Calculated properties

With CCSD(T)//ωB97X-D3(BJ) (ωB97X-V for some structures), we obtain for the vapor-phase oxidative addition (OA) step Ru(C6H6) + NH3 → RuH(C6H6)(NH2) (remark: the same calculation in ωB97M-V missed its lab check on activation energies; its basis overbinds saddles with such heavy atoms, so the barrier is probably too low) an activation enthalpy at 298 K (from separated reactants, singlet path) of 1.7 kJ/mol.

With r2SCAN-D4//PBE0-D3(BJ), we obtain for the gas-phase reaction Si(NEtMe)(OMe)3 → SiH(OMe)3 + MeN=CHMe (remark: not checked against measurements) an activation enthalpy at 298 K (one step) of 283.6 kJ/mol.

With ωB97M(2)//PBE0-D3(BJ), we obtain for the gas-phase reaction InMe2(NEtMe) → InHMe2 + MeN=CHMe (remark: not checked against measurements) an activation enthalpy at 298 K (one step) of 133.4 kJ/mol.

Calculations on the gas-phase oxidative addition MoCp2 + CH3OH → MoH(CH3O)Cp2 with PBE0-D3(BJ)//ωB97X-D3(BJ) (remark: the same calculation in ωB97M-V missed its lab check on activation energies) yield an activation enthalpy at 298 K (from separated reactants, singlet path) of 46.7 kJ/mol.